| compound | space group | case | method | remark | result |
|---|---|---|---|---|---|
| low-density a-InGaZnO4 model with ρ = 4.75 g·cm⁻³ | - | O atom (of a hydroxyl; neighbours In at 2.23 Å (which has 5 O), In at 2.26 Å (5 O), Zn at 2.37 Å (4 O); H at 0.966 Å; 0.97 Å from the defect) at interstitial H (charge +1; as a hydroxyl; nearest metals In at 2.7 Å, In at 2.8 Å, Zn at 2.9 Å, In at 3.2 Å and In at 3.6 Å) | r²SCAN with half a core hole | such values missed their lab check; a learned potential made the glass; includes a lasting rearrangement of the glass | O K-edge NEXAFS onset shift referenced to the same atom without the defect 2.56 eV; O K-edge XANES centroid shift (same atom, with defect minus without) 1.58 eV |
| alpha-quartz SiO2 | No. 154 | C–C defect pair (CO–CO), charge +1, spin 1/2, about C1 symmetry, nucleus: C with 1 C at 1.30 Å and 2 Si at 1.87 Å, part of the defect and with the most spin | HSE06 hybrid DFT | this charge is never the stable one | ¹³C Fermi contact term a 3.89 MHz; dipolar part of the ¹³C hyperfine interaction, (A∥ − A_iso)/2 34.6 MHz; spin density integrated over the atom's Voronoi cell 0.343 electrons; l = 0 projected spin population in the atom's PAW sphere 0.006 electrons; p contribution to the site's PAW-sphere spin magnetisation 0.175 electrons |